| formula | space group | functional | remark | formation energy per atom [eV atom⁻¹] |
|---|---|---|---|---|
| hexagonal Ca2SrBr6 | P-62m | HSE | - | -2.20 |
| Ba3P2S8 | R-3m | WC | doubtful: it includes the strain energy of another functional's geometry | -1.27 |
| trigonal Hf3TiBi2P2 | P3m1 | SevenNet-l3i5 (machine-learned potential) | - | -0.83 |
| MnFe2Ni3 | P4/mmm | DFT-LDA | doubtful: it includes the strain energy of another functional's geometry | 0.17 |
| cubic Ti4PdPt3Ge4 | P-43m | AM05 | - | -0.82 |
| orthorhombic Cd3Se2Te | Imm2 | HSE | - | -0.70 |
| MgZnSSe | Cc | r²SCAN | - | -1.23 |
| Nb6VAl | Pm-3 | WC | doubtful: it includes the strain energy of another functional's geometry | -0.08 |